Task: estimate the r²SCAN-D4/SMD//B3LYP-D4 result for the reaction of HCl with Y(OH)2(H2O)–OY(OH)2(H2O) (model compound for Y2O3) that cleaves the Y–O linkage in aqueous solution (route starting with metal binding of the new group, in 1 M pre-associated etchant with 3 extra explicit solvent waters) (remark: this method missed its lab check; includes the metal's uptake of water; the metal may hold too few waters; forms with a further bridge, which can be much lower, were left out).
Answer: ΔG‡(TS2) with respect to the separated reactants for Y–O bond scission at 25 °C -91.6 kJ/mol and relative Gibbs energy of the post-reaction complex (25 °C, separated reactants as zero) -107.7 kJ/mol

Q: What does RPBE give for a Si dangling bond (backed by two Si and one O) near the interface of HfSiO4 on Si(001) (0.6 Å into the Si from interface 2, the lower (001) face of Si against HfSiO4, total charge 0, reaction: Si-Cl + H2O → Si-OH + HCl) (remark: one path at one site in one model; not checked against measurements)?
A: The ΔE = E_final − E_initial is 1.43 eV.

Q: What does r2SCAN give for (Zn, Ge) co-doped layered hexagonal GaN with 4.17% Zn and 4.17% Ge on the cation sites, layers held flat (stress-free, Ga44Zn2Ge2N48 SQS supercell, one configuration) (remark: not checked against measurements)?
A: The total energy relative to the wurtzite structure is 486.0 meV per formula unit.

Q: What does a mean-field microkinetic model on optB88-vdW//rev-vdW-DF2 (worse than guessing on published processes) give for thermal ALD of RuAl on Al/Ru-terminated RuAl(110) from RuCp2, then Al(CH3CH(CH2)CH3)3 (doses: 10 Pa for 2 s then 100 Pa for 10 s, with 5 s purges) (remark: this model missed its lab check; the model has no sink for the precursor's carbon, so any that stays limits growth; no growth of RuAl, with solid C favoured; that may be false, as this functional puts deposition too far uphill; the co-reactant alone keeps depositing its own metal)?
A: The net areal density of Al atoms added per cycle at 200 °C is 0.012 atoms/nm² and the net areal density of Ru atoms added per cycle at 200 °C is 0.0051 atoms/nm².

Task: estimate the r²SCAN on HSE06 geometries result for the complex formed by a Mg-for-Al substitution and a Mg-for-Al substitution (Mg_Al–Mg_Al) in θ-aluminum oxide (charge +1, spin 3/2, on the Al site with 4 O at a mean 1.77 Å and the Al site with 6 O at a mean 1.93 Å, about C1 symmetry, nucleus: O with 1 Al at 1.88 Å and 2 Mg at 1.91 to 2.06 Å, with the most spin).
Answer: ¹⁷O quadrupolar coupling constant CQ -13.5 MHz and net unpaired spin inside the atomic Voronoi polyhedron 0.762 electrons

Task: estimate the r²SCAN+rVV10//rev-vdW-DF2 result for RuOF4* dissociation to RuF4* + O* on C2H5/Ru(0001) with 4.9 C2H5 species/nm² (1.02 nm² cell) (remark: the same calculation in rev-vdW-DF2 missed its lab check on clean surfaces' barriers; the layer has a lower arrangement that the search missed; the saddle has no imaginary mode on a rigid slab; the search may have missed a lower arrangement of the layer).
Answer: activation energy from the adsorbed reactant 0.24 eV and transition-state destabilisation relative to the clean surface, both energies referenced to the gas (positive = less stable) 0.02 eV

Q: What does LAK on r²SCAN geometries give for heavily Te-doped Si3Ge (P-4m2) with 3.12% substitution on the Ge sublattice (3.8×10²⁰ cm⁻³) (ordered alloy, neutral dopants in a periodic supercell, undoped r2SCAN lattice parameters, without SOC) (remark: the same calculation in HSE06 missed its lab check)?
A: The rigid-band optical mass m*_opt along c of the undoped crystal at matched electron density is 0.439 mₑ and the optical effective mass for E ⊥ c (pure host, rigid bands, equal electron count) is 0.465 mₑ.

Task: estimate the HSE06 result for indium vacancy with 2 incorporated hydrogen atoms near the interface of amorphous HfO2 on amorphous In2O3 (within non-crystalline In2O3, 0.8 Å from interface no. 1) (remark: one site in one model; this method missed its lab check).
Answer: one third of the trace of the 17O hyperfine tensor A, atom with the most spin, charge state 0 -61.6 MHz